Computed values

Q: What does ωB97M-V//r²SCAN+rVV10 give for the reaction O-H* + AlMe2(OiPr) → O-AlMe2* + iPrOH (AlMe2(OiPr) = isopropoxodimethylaluminium) at a full inhibitor layer of (dimethylamino)trimethylsilane (bound by SiMe3(NMe2) + H* → SiC3H9* + C2H7N; 2.8 per nm²) on amorphous SiO2 with 4.1 OH/nm² (1.45 nm² supercell) (remark: not checked against measurements; one patch of a glass that a learned potential made; the slab has a lower form)?
A: The transition-state energy (relative to the separated reactants) is -0.05 eV, the activation barrier (from the adsorbed state) is 0.70 eV, the reaction energy (from the separated reactants to the adsorbed products) is -0.82 eV and the reaction energy (from the separated reactants to the separated products) is -0.53 eV.